r²SCAN0 predicts that Ac1 F48 In8 Sc7 in P-1 has a volume of 16.0 A^3/atom.

r²SCAN+rVV10 predicts that CaMgCu2P2 in P-3m1 has a volume of 16.5 A^3/atom.